rev-vdW-DF2 run on SbPO4 [#11] finished: volume = 13.7 Å³ per atom